First-principles data

Meep, on r2SCAN with the gap of HSE06 predicts that LiCaTiTaO6 in P42/n has an efficiency of one zone of a flat lens at a wavelength of 365 nm of 84 %. r2SCAN+rVV10 predicts that zinc telluride (ZnTe) in Cmcm, No. 63 has an E<sub>f</sub> of -0.26 eV atom⁻¹. In experiments on ZnTe (F-43m), the formation enthalpy is -119.3 kJ/mol (298 K). r2SCAN+U gives Fe<sub>3</sub>O<sub>5</sub> in C2/c, No. 15 a rigidity modulus of 78 GPa and an elastic modulus (E) of 204 GPa. r2SCAN+rVV10 gives Be<sub>8</sub>SnTe<sub>10</sub> in P222<sub>1</sub>, No. 17 (temperature: 300) a phonon thermal conductivity κ<sub>ph</sub> in the direction where it is highest, from the Boltzmann equation with r2SCAN at 300 K of 7.03 W m-1 K-1, an average lattice thermal conductivity κ<sub>L</sub> at 300 K without isotope scattering (Boltzmann transport equation, r2SCAN) of 6.29 W m-1 K-1, a four-phonon contribution to the total scattering rate of heat-carrying phonons at 300 K (BTE, r2SCAN) of 11.0 %, a cutoff MFP giving half of the total lattice thermal conductivity at 300 K by the BTE with the r2SCAN meta-GGA of 26.3 nm, an a-axis lattice thermal conductivity at 300 K (r2SCAN, phonon BTE) of 1.01 W m-1 K-1 and a b-axis lattice thermal conductivity at 300 K from the Boltzmann transport equation with r2SCAN of 7.03 W m-1 K-1.